Computed values

reaction MoO2Cl2(g) + 2/9 (CH3)3CNH2(g) → Mo(s) + 8/9 CO2(g) + 1/9 N2(g) + 2 HCl(g) + 2/9 H2O(g) / r2SCAN+rVV10//rev-vdW-DF2 (remark: this method missed its lab check, putting depositions too far uphill) / reaction energy without zero-point or thermal corrections 1.96 eV / thermodynamic driving force as ΔG of reaction at 200 °C, each gas at 1 bar 0.56 eV / thermodynamic driving force as ΔG of reaction at 300 °C, each gas at 1 bar 0.31 eV / thermodynamic driving force as ΔG of reaction at 400 °C, each gas at 1 bar 0.05 eV